formula, symmetry, case, method, remark, result
tetragonal TiAl3 (titanium trialuminide), I4/mmm, "N interstitial (N_i), P_NH3 = P_H2 = 1 bar, solid solution only, compounds not considered", PBEsol on rescaled r2SCAN geometries, "not checked against measurements; beyond the dilute limit, so only a formal value", log10 of the solubility in N atoms per host atom (100 °C) 3.6; log10 of the solubility in N atoms per host atom (400 °C) 2.5; log10 of the solubility in N atoms per host atom (800 °C) 2.2
bixbyite diindium trioxide, Ia-3, "Be substitutional on In (BeIn), 24d site, 6-fold O coordination, mean distance 2.19 Å", r2SCAN meta-GGA, -, Bader charge of the Be atom (defect charge +3) 1.76 e; Bader charge of the Be atom (defect charge +2) 1.76 e; Bader charge of the Be atom (defect charge +1) 1.77 e; Bader charge of the Be atom (defect charge -1) 1.77 e
"In-Ga-Zn oxide (amorphous, 4:1:1 metal atomic ratio)", -, "In atom (bonded to 6 O at 2.12 to 2.24 Å), defect-free quenched configuration #2", r2SCAN with semicore states, "such values missed their lab check, which had only other elements; a learned potential made the glass", quadrupole coupling C_Q of ¹¹⁵In 160 MHz
isolated Cu adatom on a pseudomorphic Nb monolayer on Ta(110), -, -, transition-state theory on PBEsol with r2SCAN+rVV10's prefactor, not checked against measurements; the added element's arrangement is assumed, rate per path of hopping in the easiest direction (25 °C) 1.5e+07 s⁻¹; rate per path of hopping in the easiest direction (100 °C) 1.4e+08 s⁻¹; rate per path of hopping in the easiest direction (250 °C) 1.9e+09 s⁻¹; rate per path of hopping in the easiest direction (400 °C) 7.8e+09 s⁻¹